compound, space group, case, functional, remark, result
β-Ga2O3, C2/m, "P on Ga's site, tetrahedral Ga site, charge +2, no free-carrier scattering, 1e20 defects/cm³", HSE06 (partly with r²SCAN force constants) + T-matrix and Boltzmann transport, the same calculation in r2SCAN missed its lab check on dopants that give free carriers, average defect scattering rate of 1.5 THz phonons from mass contrast alone 0.12 ns⁻¹; average defect scattering rate of 2 THz phonons from mass contrast alone 0.43 ns⁻¹; average defect scattering rate of 3 THz phonons from mass contrast alone 1.9 ns⁻¹; average defect scattering rate of 4 THz phonons from mass contrast alone 9.1 ns⁻¹; average defect scattering rate of 6 THz phonons from mass contrast alone 33 ns⁻¹
gaseous Sc(SiH3)Cl2, -, name: dichloro(silyl)scandium, ωB97M-V//ωB97X-D3(BJ), -, change in cation energy upon geometry optimization from the neutral structure (cation rearranges) -1.61 eV; energy change on structural relaxation of the anion after vertical electron attachment -0.30 eV
"hydroxylated (101) surface of α-cristobalite SiO2, 4.9 OH nm⁻², all single silanols", -, "reaction O-Hf(MeCp)2(OMe)* + H2S → O-Hf(MeCp)2(SH)* + MeOH (co-reactant's ligand exchange; following O-H* + Hf(MeCp)2Me(OMe) → O-Hf(MeCp)2(OMe)* + CH4; the grafted Hf is bonded to one O of the surface), 1.63 nm² cell", ωB97M-V//r²SCAN+rVV10, not checked against measurements, "E_ads before reaction (negative = bound) -0.45 eV; reaction energy from separated reactants to separated products 0.23 eV; E(separated products, best site found) − E(separated reactants) 0.15 eV; energy change from separated reactants to products still adsorbed on the surface -0.33 eV; ΔE_des of the gaseous product 0.56 eV"
gas-phase reaction Mn(OAc)2 → Mn(OAc) + OAc, -, -, a collision-limit estimate on PBE0-D3(BJ), not checked against measurements; the functionals disagree widely, upper bound on log10(k∞/s⁻¹) at 200 °C -29.4; upper bound on log10(k∞/s⁻¹) at 300 °C -20.8; upper bound on log10(k∞/s⁻¹) at 400 °C -14.7
gas-phase negative ion formation via e⁻ + BFI2 → BI2 + F⁻, -, -, ωB97M-V//ωB97X-D3(BJ), not checked against measurements, thermodynamic threshold energy at 0 K 3.67 eV
F-covered amorphous HfO2 (6.7 F atoms/nm²), -, "top Hf atom (originally bonded to 5 F and 1 O) carrying 2 acac (the surface has 2 F fewer), 1.19 nm² cell", r²SCAN+rVV10, "a state may be metastable; crowded by its periodic images; one patch of a glass that a learned potential made; the surface is metastable, as it has a lower form", Bader atomic charge of Hf 2.80 e; Σq_Bader over the ligands -1.36 e; displacement of the Hf atom away from the surface 0.18 Å; d_min(Hf–surface) 1.95 Å; remaining back-bond count of the Hf atom to the surface 4
Ge, -, "carbon interstitial (C_i), in the lowest form on its migration path", GGA-PBEsol, the same calculation in r2SCAN missed its lab check, "P_min (q = 0), lowest principal value of the elastic dipole tensor P_ij (P > 0 for expansion) -3.4 eV; middle principal value of the elastic dipole tensor P_ij at q = 0 (positive = expands the crystal) 7.4 eV; P_1 in the 0 charge state (elastic dipole principal values ordered P_1 ≥ P_2 ≥ P_3, positive for dilatation of the crystal) 13.7 eV"
GaN, -, "vacancy–iron defect pair (V_N–Fe_Ga), charge +3, spin 5/2, about C3v symmetry, nucleus: Ga with 4 N at 1.94 to 1.96 Å, 4.11 Å from the atom with the most spin, mean of 3 alike", HSE, the isotropic part lacks core polarization, isotropic hf interaction constant a of ⁶⁹Ga -0.42 MHz; Ga-69 dipolar hyperfine constant A_dip (A∥ = A_iso + 2A_dip) 0.26 MHz
ZnO, -, "nitrogen interstitial (N_i), net spin 0 μB at charge +3 and 1 μB at charge +2", DD-r²SCAN, the same atoms are lower as another defect; one charge is never the lowest (negative U), mass-weighted displacement ΔQ between charge states +3 and +2 4.70 amu^½ Å; largest atomic displacement between the +3 and +2 charge states 0.30 Å
zinc-blende InAs, F-43m, "H on As's site, charge +2, H relaxed off the site, like an interstitial beside a vacancy, no free-carrier scattering, 1e20 defects/cm³", HSE06 (partly with r²SCAN force constants) + T-matrix and Boltzmann transport, the same calculation in r2SCAN missed its lab check on dopants that give free carriers, average defect scattering rate of 0.5 THz phonons from mass contrast alone 0.022 ns⁻¹; average defect scattering rate of 1 THz phonons from mass contrast alone 0.41 ns⁻¹; average defect scattering rate of 1.5 THz phonons from mass contrast alone 3.8 ns⁻¹; average defect scattering rate of 2 THz phonons from mass contrast alone 14 ns⁻¹
"monoclinic (P21/c) ZrO2 with Al on 6.25% of the cation sites, compensating vacancies on 1.56% of the O sites and uncompensated vacancies on 1.56% of the O sites", -, "stress-free, one quasi-random Zr30Al2O62 cell", r²SCAN+rVV10, not checked against measurements, short lattice constant of the pseudocubic cell 5.133 Å; middle pseudocubic lattice parameter 5.182 Å; maximum pseudocubic lattice parameter 5.290 Å
the reaction 2 MoOF4(g) + 3/4 Si2H6(g) → Mo(s) + MoO2F2(g) + 3/2 SiF4(g) + 9/4 H2(g), -, -, RPBE//rev-vdW-DF2, "this method missed its lab check, putting depositions too far uphill", "reaction energy (electronic) -5.23 eV; free energy change of the reaction at 200 °C, 1 bar of each gas -6.23 eV; free energy change of the reaction at 300 °C, 1 bar of each gas -6.42 eV; free energy change of the reaction at 400 °C, 1 bar of each gas -6.62 eV"
MgO, -, "vacancy–vacancy defect pair (V_O–V_Mg), charge -1, spin 1/2, about C4v symmetry, nucleus: O with 6 Mg at 2.09 to 2.11 Å, 4.67 Å from the atom with the most spin, mean of 4 alike", r²SCAN on HSE06 geometries, -, C_Q(¹⁷O) -0.04 MHz; Voronoi spin population of the atom 0.001 electrons
gaseous ScCl3(SMe2), -, name: trichloro(dimethyl sulfide)scandium, ωB97X-D3(BJ), -, Sc–Cl distance (center to ligand) 2.294 Å; distance between the scandium and sulfur atoms 2.580 Å; smallest Cl–Sc–Cl bond angle 117 °; widest Cl–Sc–Cl angle 122 °; Cl–Sc–S angle 97 °
"short-circuited MoN/wz-GaN/MoN heterostructure (Mo-terminated electrodes, all layers (0001)-oriented)", -, "8 cation planes thick, NiAs-type MoN strained to fit the film, single domain", PBEsol with a finer k-mesh on r²SCAN+rVV10 geometries, "the same calculation in r2SCAN+rVV10 missed its lab check; an interface reacted; carriers spilled into the film in r2SCAN+rVV10, so barriers and fields reflect a pinned band edge, not the interface; includes any change in the interface's bonding", change in electron Schottky barrier height on polarization reversal (P away from minus toward the electrode) -0.54 eV
perovskite-type SrTiO3 co-doped on the Ti sublattice with 1 In and 1 Ta per 8 formula units, -, "lowest arrangement found, stress-free, space group P1, pseudocubic axes a ≤ b ≤ c", GGA-PBEsol, not checked against measurements; functionals give different space groups, "unit cell parameter a 3.932 Å; cell length b 3.934 Å; cell parameter along the c axis 3.944 Å; cell volume divided by the number of formula units 61.01 Å³; ⟨B–X–B⟩ angle (B = octahedral cation, X = bridging anion) 166.0 °; maximum angular distortion of the unit cell from 90° 0.2 °"
bare Ru(0001), -, "reaction Ru(EtCp)2 → C14H17Ru* + H* (by C-H scission; Ru(EtCp)2 = bis(ethylcyclopentadienyl)ruthenium) at a full inhibitor layer of iodoethane (bound by EtI → C2H4* + I* + ½ H2; 2.5 per nm²), less one molecule per cell,, 1.57 nm² cell", r²SCAN+rVV10, -, Bader charge on the reacting Ru atom in the transition state 0.06 e; Bader charge on the reacting C atom in the transition state -0.29 e; Bader charge on the reacting H atom in the transition state 0.00 e
reaction SiCl2I2* → SiCl2I* + I* on Si-terminated ZrSi2(021) (axes c < a < b), -, -, r²SCAN+rVV10//rev-vdW-DF2, not checked against measurements, ΔE of reaction with adsorbates at infinite separation -2.05 eV
the gas-phase dissociation ZrClI → ZrCl + I, -, -, PBE0-D3(BJ)//ωB97X-D3(BJ), not checked against measurements; a ground state's spin is unsure, bond dissociation energy at 0 K 3.85 eV
bare C54-TiSi2(001), -, "surface Si atom (bonded to 2 Si and 4 Ti, and to C of the adsorbate; 0.1 Å above the adsorbate-free surface's top heavy atom; one of 2 alike) beside intact adsorbed hexafluorobutadiene, coverage 0.64 per nm²", r²SCAN on r²SCAN+rVV10 geometries, "the thin slab distorts; the surface is metastable, as it has a lower form; at best metastable, as a reacted form is lower", "ground-state Bader charge of Si 0.07 e; Bader charge on core-ionised Si, counting the hole's positive charge -0.55 e; peak-to-peak variation of the initial-state silicon 2p3/2 shift among like atoms 0.06 eV"
SiCl dissociation step on Ni/Si-terminated NiSi(111) (SiCl(a) → Cl(a) + Si(a)), -, -, rev-vdW-DF2, not checked against measurements, ΔE of reaction with adsorbates at infinite separation -0.37 eV
gas-phase dissociative electron attachment e⁻ + Mo(cod)(CO) → Mo(CO)⁻ + cod, -, "cod: 1,5-cyclooctadiene", PBE0-D3(BJ)//ωB97X-D3(BJ), not checked against measurements; a ground state's spin is unsure, thermodynamic threshold energy at 0 K 2.05 eV
titanium–vanadium neutral-atom pair in isolation, -, "lowest electronic state found, relative to the separate atoms", scalar-relativistic ωB97M-V, not checked against measurements, pair interaction energy at an interatomic distance of 0.2 Å 9581.4 eV; pair interaction energy at an interatomic distance of 0.25 Å 5975.8 eV; pair interaction energy at an interatomic distance of 0.3 Å 3872.6 eV; pair interaction energy at an interatomic distance of 0.35 Å 2591.9 eV; pair interaction energy at an interatomic distance of 0.4 Å 1801.7 eV; pair interaction energy at an interatomic distance of 0.45 Å 1300.7 eV
ordered Ge0.25Si0.75, No. 115, "iridium substituting for germanium (Ir_Ge), an ordered alloy", r²SCAN with HSE06 band edges, such peaks were too low in GaN; this method missed its lab check on levels, peak emission energy E_em for hole capture at charge 0 (if radiative) 0.36 eV
single Al atom on freestanding 1H-WSe2 monolayer with an Se divacancy formed by removing the top and bottom Se atoms of one column, -, -, r²SCAN+rVV10, this method missed its lab check, "E_sheet + E_free atom − E_sheet+atom at the most stable site 2.29 eV; E_TS − E_free atom for penetration through the sheet -0.36 eV; ΔE at the most stable site vs. bulk Al 1.44 eV; transition-state energy for passing through the sheet, relative to bulk Al 3.38 eV; energy at the global minimum site vs. adatom on the pristine sheet -1.34 eV; transition-state energy for passing through the sheet, relative to an adatom on the pristine sheet 0.59 eV"
Zr-doped wurtzite GaN with Zr on 12.5% of cation sites and charge-compensating vacancies on 4.17% of cation sites, -, "stress-free, one quasi-random Ga40Zr6N48 cell, lowest unconstrained path found for polarization reversal in 48 formula units", HSE06 on r²SCAN+rVV10 geometries, not checked against measurements, "transition-state energy for polarization switching, relative to the initial polar state 80.3 meV per formula unit"
hexagonal CdS, -, "ruthenium substituting for cadmium (Ru_Cd), with the pure elements as reservoirs", r²SCAN+rVV10 with HSE06 band edges, not checked against measurements, defect formation energy with E_F halfway between the VBM and CBM 2.96 eV; defect charge state q (E_F at midgap) 1 e
"SiMe4 adsorbed on Si0.5Ge0.5(100)-(2×1), with one H on each dimer atom", -, "coverage 0.82 per nm², intact", ωB97M-V//r²SCAN+rVV10, not checked against measurements; one random arrangement of the alloy, adsorption energy (negative if bound) -0.38 eV
clean Cu(111), -, "reaction Si2Cl6 → Si(SiCl3)Cl2* + Cl* at a full inhibitor layer of butanethiol (bound by BuSH → C4H9S* + ½ H2; 6.1 per nm²), less one molecule per cell,, 1.48 nm² cell", optB88-vdW//r²SCAN+rVV10, not checked against measurements, "ΔE‡ relative to the separated reactants 0.71 eV; reaction barrier from the adsorbed state 1.52 eV; ΔE_TS, inhibited minus uninhibited surface, each at its best site 0.57 eV"
yttrium–silver neutral-atom pair in isolation, -, "lowest electronic state found, spin-unrestricted", scalar-relativistic r²SCAN, -, ⟨S²⟩ at 1.3 Å 2.03; ⟨S²⟩ at 1.4 Å 2.08; ⟨S²⟩ at 1.5 Å 2.01; ⟨S²⟩ at 1.6 Å 2.01; ⟨S²⟩ at 1.8 Å 2.01; ⟨S²⟩ at 2 Å 0.79
fragmentation of an isolated Ni(CO)2(OH2) molecule into Ni(CO)2⁻ and H2O upon electron attachment, -, -, ωB97M-V//ωB97X-D3(BJ), not checked against measurements; the double hybrid and the other functionals disagree, thermodynamic threshold energy at 0 K 0.03 eV
the aqueous half-reaction [MoF3(OH)(H2O)2] + H⁺ + e⁻ ⇌ [MoF3(H2O)3], -, -, PBE0-D3(BJ)/SMD//B3LYP-D4 with no outer waters, the same calculation in ωB97M-V/SMD missed its lab check; the method's mean absolute error on like measurements is 0.38 V, E° vs SHE -0.14 V